A B_Si-F_O pair in HfSiO4 in I4_1/amd (charge +1, spin 1/2, about Cs symmetry, nucleus: Hf with 8 O at 2.10 to 2.31 Å, 4.01 Å from the atom with the most spin) was studied in PBEsol on HSE06 geometries, where its spin density integrated over the atom's Voronoi cell equals 0.002 electrons.

Within DD-r2SCAN, a Hf_Al-Mg_Al pair in theta-Al2O3 (most stable configuration of each charge state) (remark: not checked against measurements) is found to have a relaxation volume in charge state 0 of 15.6 Å^3, a dE_f/dε for biaxial strain in the (001) plane, tension positive, q = 0 of -323 meV/% and a dE_f/dε (uniaxial stress ∥ [100], tensile ε > 0, q = 0) of -79 meV/%.

an Cl-decorated regular Si-Si bond near the Si4O5N2/Si(001) interface (1.0 Å on the silicon side of interface no. 1) was studied in HISS (remark: one site in one model; a metastable level in HSE06; the defect moves or rebonds away from this site; its rebonding leaves an atom further out short of a bond; the same calculation in HSE06 missed its lab check), where its defect level (+1/0) above EV of silicon equals 1.22 eV.

Within r2SCAN+rVV10, the band of the scissor of CH2 bonded to C and Si (one mode per cell) at the reacting site before the step O-H* + O-Si(nPr)Cl2* → (O)2Si(nPr)Cl* + HCl (earlier: Si(nPr)Cl3 binds at O-H and loses Cl as HCl) on amorphous SiO2 slab bearing 4.1 OH per square nanometer of surface (simulation cell of 1.5 nm²) (remark: not checked against measurements; one small patch, and a learned potential made the glass) is found to have an out-of-plane IR intensity per cell of 0.1 km/mol.

A Sn_In-v_P pair in InP (charge +1, spin 1/2, about Cs symmetry, nucleus: P with 3 In at 2.56 to 2.57 Å and 1 Sn at 2.61 Å, 4.91 Å from the atom with the most spin, mean of 2 alike) was studied in PBEsol on HSE06 geometries (remark: this charge is never the stable one; the isotropic part lacks core polarization; in a test radical the isotropic part was over 25% off the all-electron value), where its ³¹P isotropic hyperfine interaction a_iso equals 120 MHz and its axial hyperfine parameter b of phosphorus-31 (with A∥ = a + 2b) equals 13.9 MHz.

An In atom (with a share of the trapped electrons; neighbours O at 2.14, 2.23, 2.23 and 2.54 Å; nearest metal Ga at 2.80 Å; 1.75 Å from the defect) at an O vacancy with one H 2.1 Å away (charge -1; as H on metal; the missing O was bonded to 2 In and 1 Ga; the metals nearest to the vacant site are Ga at 1.5 Å, In at 1.7 Å, In at 2.3 Å, Ga at 3.8 Å and In at 3.9 Å) in amorphous phase of In-Ga-Zn-O with 2:1:1 cation stoichiometry was studied in DFT-r2SCAN (remark: such values missed their lab check, which had only other elements; a learned potential made the glass; metals trap two of the electrons, and in HSE06 such forms are almost never as stable as charge +1), where its C_Q (e²qQ/h) of ¹¹⁵In equals -367 MHz and its ηQ equals 0.32.

TiO2-ended tetragonal SrTiO3(001) after HCl adsorption at 7.4 per nm² on the bare surface (cell area 1.21 nm²) was studied in r2SCAN+rVV10 (remark: a rebuilt layer, which a real surface needn't reach), where its average Bader charge on added Cl atoms bonded to 1 Sr and 1 Ti equals -0.70 e, its mean Cl-Sr bond length for added Cl bonded to 1 Sr and 1 Ti equals 2.864 angstrom and its mean Cl–Ti interatomic distance for added Cl bonded to 1 Sr and 1 Ti equals 2.449 angstrom.

Within ωB97X-D3(BJ), gaseous Rh(EtCp)(cod) (cod: 1,5-cyclooctadiene) is found to have a μ of 0.41 D.